Ba3CoNb2O9 (space group P-3m1) was studied in r2SCAN+U, where its highest phonon frequency equals 797 cm-1, its highest longitudinal phonon frequency at gamma equals 786 cm-1, its mean phonon frequency equals 300 cm-1, its Debye temperature of the mean phonon frequency equals 575 K, its widest phonon gap equals 66 cm-1 and its zero point energy equals 55.8 meV/atom.
rhombohedral PdBa3NaO6 (space group R-3c) was studied in r²SCAN (remark: may be too low, without LO-TO splitting), where its highest phonon frequency equals 549 cm-1.
Within r2SCAN+SOC, holes in kukharenkoite-(La) (Ba2LaC3O9F) is found to have a Seebeck coefficient at 300 K (doping 1e+18 per cm³) of 610 μV/K, a Seebeck coefficient at 300 K (doping 1e+19 per cm³) of 412 μV/K, a Seebeck coefficient at 300 K (doping 1e+20 per cm³) of 214 μV/K and a Seebeck coefficient at 300 K (doping 1e+21 per cm³) of 42 μV/K.
cubic ordered Mg0.75Cd0.25Te (space group P-43m) (at T = 300 K) was studied in r2SCAN+rVV10, where its median free path (heat carriers) equals 120 nm, its median speed (heat carriers) equals 1.8 km/s and its median lifetime (heat carriers) equals 74 ps.
Within r²SCAN, triclinic BiYCaSrO6 (space group P-1) is found to have an isochoric specific heat at 298 K of 0.395 J/(g K).
tetragonal MnSr2AsO6 (space group I4/m) (at T = 600 K) was studied in r2SCAN+U, where its frequency below which heat is carried in 100 nm grains (50%) equals 97 cm-1 and its frequency below which heat is carried in 100 nm grains (90%) equals 345 cm-1.
Within r²SCAN, LaAl3(BO3)4 (space group R32) (at 600 K) is found to have a frequency below which heat is carried (50%) of 111 cm-1 and a frequency below which heat is carried (90%) of 319 cm-1.
Within r²SCAN, rhombohedral Cr2Ba3S6 (space group R-3c) (at T = 300 K) is found to have a frequency below which heat is carried (50%) of 45 cm-1 and a frequency below which heat is carried (90%) of 188 cm-1.
Within GGA-PBEsol, orthorhombic InCo2Y (space group Pmma) is found to have a resistivity at 300 K (a) of 130 μΩ cm, a resistivity at 300 K (b) of 120 μΩ cm and a resistivity at 300 K (c) of 260 μΩ cm.
Within r2SCAN+SOC, tetragonal Ga2Te3 (space group I41md) (remark: The undoped crystal's own electrons and holes change the coefficient by 10 μV/K or more up to 10¹⁸ per cm³ at 900 K, and the second set's often at heavier doping and lower temperature too. Those values hang on the gap, and on giving electrons and holes the same relaxation time. r2SCAN usually makes a gap too narrow. HSE06 gives these bands a gap of 1.41 eV) is found to have a undoped conductivity over relaxation time (a, 600 K) of 0.00025 ×10¹⁸ per Ω m s, a undoped conductivity over relaxation time (a, 900 K) of 0.014 ×10¹⁸ per Ω m s, a undoped conductivity over relaxation time (c, 600 K) of 0.00016 ×10¹⁸ per Ω m s and a undoped conductivity over relaxation time (c, 900 K) of 0.0086 ×10¹⁸ per Ω m s.
CB electrons in monoclinic ordered In0.75Al0.25N (space group Cm) was studied in HSE06+SOC, where its highest power factor over relaxation time (300 K) equals 1.5 ×10¹⁰ W/(m K² s), its highest power factor over relaxation time (600 K) equals 4.1 ×10¹⁰ W/(m K² s) and its highest power factor over relaxation time (900 K) equals 7.5 ×10¹⁰ W/(m K² s).
rhombohedral KSn4P3O12 (space group R3c) was studied in r²SCAN (remark: without LO-TO splitting), where its highest zone-center phonon frequency equals 1083 cm⁻¹.
orthorhombic Li2OHI (space group Pnma) was studied in r²SCAN, where its rms displacement along one axis at 0 K (Li) equals 0.095 Å, its rms displacement along one axis at 0 K (O) equals 0.072 Å, its rms displacement along one axis at 0 K (H) equals 0.151 Å and its rms displacement along one axis at 0 K (I) equals 0.054 Å.
PdSe6Br2 (space group P-1) was studied in r2SCAN+rVV10 and r2SCAN, where its strongest infrared line equals 94 cm-1, its strongest infrared line's intensity equals 45.9 km/mol, its total infrared intensity equals 268 km/mol and its highest polar longitudinal frequency equals 274 cm-1.
Within r²SCAN, rhombohedral IrSr3O6 (space group R-3) is found to have a mean phonon frequency (Sr) of 147 cm-1, a mean phonon frequency (Ir) of 196 cm-1 and a mean phonon frequency (O) of 402 cm-1.
Within HSE06+SOC, holes in monoclinic Mo2CaO7 (space group P21) (remark: The holes are so heavy that they may hop rather than move in bands, which the calculation assumes) is found to have a highest power factor over relaxation time (300 K) of 1.4 ×10¹⁰ W/(m K² s), a highest power factor over relaxation time (600 K) of 1.5 ×10¹⁰ W/(m K² s) and a highest power factor over relaxation time (900 K) of 1.7 ×10¹⁰ W/(m K² s).
CB electrons in farringtonite Mg3P2O8 (space group P21/c) was studied in r2SCAN+SOC, where its Seebeck coefficient at 600 K (doping 1e+18 per cm³) equals -496 μV/K, its Seebeck coefficient at 600 K (doping 1e+19 per cm³) equals -300 μV/K and its Seebeck coefficient at 600 K (doping 1e+20 per cm³) equals -126 μV/K.
Within r²SCAN, LaGeS3 (space group P21/c) is found to have a highest phonon frequency of 427 cm-1, a highest longitudinal phonon frequency at gamma of 427 cm-1, a mean phonon frequency of 198 cm-1, a Debye temperature of the mean phonon frequency of 379 K, a widest phonon gap of 46 cm-1 and a zero point energy of 36.7 meV/atom.
Within r2SCAN+U+rVV10, Sr4Mn3O8Cl2 (space group I4/mmm) (at 600 K) is found to have a lattice thermal conductivity of 2.8 W/(m K), an isotopically pure lattice thermal conductivity of 2.8 W/(m K), a lattice thermal conductivity in 100 nm grains of 2.6 W/(m K), a lattice thermal diffusivity of 1.0 mm²/s, an isochoric heat capacity of 2.83 MJ/(m³ K) and a heat capacity weighted anharmonic linewidth percent of frequency of 5.8.
rhombohedral RuRhSr2O6 (space group R-3) was studied in r²SCAN, where its mean on site force constant (Sr) equals 115 N/m, its mean on site force constant (Rh) equals 387 N/m, its mean on site force constant (Ru) equals 465 N/m and its mean on site force constant (O) equals 174 N/m.
Within r2SCAN+U, monoclinic Sr2NiSe2O6Cl2 (space group P21/c) (remark: without LO-TO splitting) is found to have a highest zone-center phonon frequency of 841 cm⁻¹.
Within r2SCAN+rVV10, trigonal MnMg5Sb4 (space group P3m1) (at T = 300 K) is found to have a lattice thermal conductivity within one 100 nm grain (a) of 1.2 W/(m K), a lattice thermal conductivity within one 100 nm grain (b) of 1.2 W/(m K) and a lattice thermal conductivity within one 100 nm grain (c) of 0.85 W/(m K).
orthorhombic TaInZn2N4 (space group Pmn21) (at T = 600 K) was studied in r²SCAN, where its frequency below which heat is carried in 100 nm grains (50%) equals 84 cm-1 and its frequency below which heat is carried in 100 nm grains (90%) equals 164 cm-1.
monoclinic Hg6Si2O7 (space group C2/m) (at T = 300 K) was studied in r²SCAN, where its median free path (heat carriers) equals 13 nm, its median speed (heat carriers) equals 1.5 km/s and its median lifetime (heat carriers) equals 9.0 ps.